Calculated properties

| Crystal | Space group | Case | Functional | Remark | Result | lab value |
|---|---|---|---|---|---|---|
| cubic MgLaAgIn | F-43m | Sn-for-In substitution (SnIn), 1 in 8 | HLE17 | - | density of electronic states g(E) within roughly 0.4 eV on either side of the Fermi level 1.024 states/eV per atom | - |
| orthorhombic FeSi2 (iron disilicide) | Cmce | - | optPBE-vdW | doubtful: it includes the strain energy of another functional's geometry | ΔHf -0.3 eV per atom | formation enthalpy -19.4 kcal/mol (β-lebeauite, 298 K) |
| tetragonal Fe3Al4 | I4/mmm | (100) slab, 4.5 Å film | HISS | doubtful: the cells may be in different spin or electronic states, so their differences needn't come from the stated change | magnetization M 1.2 Bohr magnetons per atom | - |
| tetragonal TaNb4Mn5 | P4/mmm | (101) slab, 11.9 Å film | vdW-DF3-opt1 | - | work function Φ 4.1 eV | - |